First-principles data

HSE predicts that cubic BiAu₄Ba₄Sb₃ (space group #215) has a V/N of 32 Å³ per atom.
HSE predicts that hexagonal SnZrTiC (space group #187) has a V/N of 16 Å³ per atom.